Simulation summary

Formula  Space group  Theory  Result
RhGeTe3  R-3  r2SCAN+rVV10  effective mass of electrons in the (001) plane 0.25 mₑ; electron m* (∥ c) 0.56 mₑ
Al4(PO4)3(OH)3  C2/c  r2SCAN  electron effective mass along a direction 23° from [001] 0.50 mₑ; conduction-band effective mass normal to that direction 0.47 mₑ
Hg2PaBr4  C2/m  r2SCAN+rVV10  electron effective mass along b 9.0 mₑ; effective electron mass at 22° to the ab-plane normal 44 mₑ
KPbCoCl5  C2/c  r2SCAN+U+rVV10  electron effective mass along b 10 mₑ; effective electron mass at 6° to the a direction 18 mₑ
C5H5Cl2Ru  C2/c  r2SCAN+rVV10  effective mass of electrons at an angle of 5° to [101] 10 mₑ; electron effective mass along b 18 mₑ
BaIn(BO3)F2  P63/m  r2SCAN  effective mass of electrons in the (001) plane 0.50 mₑ; electron m* (∥ c) 0.59 mₑ
Ba2ZnO3  C2/c  r2SCAN  electron mass in a direction 7° away from the perpendicular to the b–c plane 0.38 mₑ; electron effective mass along b 0.44 mₑ; electron effective mass along a direction 7° from [001] 0.46 mₑ
Li2EuSiO4  I-42m  r2SCAN  effective mass of electrons in the (001) plane 0.51 mₑ; electron m* (∥ c) 0.56 mₑ
TlHoGeCl6  P312  r2SCAN+rVV10  effective mass of electrons in the (001) plane 2.0 mₑ; electron m* (∥ c) 1.1 mₑ
Li2SrPuBr8  P-1  r2SCAN+rVV10  effective electron mass at 20° to the ab-plane normal 24 mₑ
Na3MnTi2Se6  P-1  r2SCAN  effective mass of electrons at an angle of 3° to [1−10] 0.82 mₑ; effective mass of electrons at an angle of 17° to [11−1] 3.5 mₑ; electron effective mass along a direction 8° from [001] 5.6 mₑ
Sr2TeI2  P-3m1  r2SCAN+rVV10  effective mass of electrons in the (001) plane 0.44 mₑ; electron m* (∥ c) 0.77 mₑ
Bi5MnFe4O15  P1  r2SCAN+U  effective electron mass at 3° to the a direction 46 mₑ
Sn3TeSeS  P21/m  r2SCAN+rVV10  electron effective mass along a direction 12° from [001] 0.18 mₑ; conduction-band effective mass normal to that direction 0.20 mₑ
C22H26Br2CuN2O4  P-1  r2SCAN+rVV10  electron effective mass along b 4.7 mₑ
CsPbYCl6  P312  r2SCAN+rVV10  effective mass of electrons in the (001) plane 3.2 mₑ; electron m* (∥ c) 3.6 mₑ